Crystal & Space group & Case & Functional & Result \\
\hline
4Hc-Se$_2$Ta & - & - & LDA & density of electronic states g(E) within roughly 0.4 eV on either side of the Fermi level 0.682 states/eV per atom \\
F$_6$RhZn & P-3 & - & LDA & density of electronic states g(E) within roughly 0.4 eV on either side of the Fermi level 0.732 states/eV per atom; spin polarization ratio near the Fermi energy -32.19 %; max. atomic spin moment m$_s$ 0.509 μ_B \\
RuIr2Co & Pmmm & spins up-up-down & LDA & density of electronic states g(E) within roughly 0.4 eV on either side of the Fermi level 1.183 states/eV per atom; max. atomic spin moment m$_s$ 0.017 μ_B \\
HfPt$_3$Se$_6$Te$_2$ & P3m1 & - & LDA & density of electronic states g(E) within roughly 0.4 eV on either side of the Fermi level 0.310 states/eV per atom \\
Sc3RuCoAl3Ga & P-6 & - & r2SCAN & density of electronic states g(E) within roughly 0.4 eV on either side of the Fermi level 0.523 states/eV per atom \\
IrRh3Al12 & Imm2 & +5.4% shear strain between [100] and [001] & PBEsol & density of electronic states g(E) within roughly 0.4 eV on either side of the Fermi level 0.219 states/eV per atom; strain energy E$_s$ 4.913 meV per atom; stress in shear 2.096 GPa \\
MnFe3B4 & C2/c & - & PBEsol & density of electronic states g(E) within roughly 0.4 eV on either side of the Fermi level 0.664 states/eV per atom; spin polarization ratio near the Fermi energy -37.81 %; max. atomic spin moment m$_s$ 1.585 μ_B; ΔE vs. Pmm2 order -3.982 meV per atom \\
Al$_5$GeNi$_6$ & Cmmm & - & r2SCAN & density of electronic states g(E) within roughly 0.4 eV on either side of the Fermi level 0.385 states/eV per atom \\